Computed values

Compound	Symmetry	Case	Functional	Lowest optical phonon at the zone centre (negative if imaginary) [cm⁻¹]
ThAsSe	P4/nmm	-	DFT (PBEsol)	59.11
AlAs$_5$AuIn$_4$P	Cm	-	PET-OMat-S (machine-learned potential)	38.46
titanium dioxide(B)	-	at 2 GPa	PET-OMat-S (machine-learned potential)	117.7
Pb2CaMoO6	Fm-3m	-	PBE+U	-188.3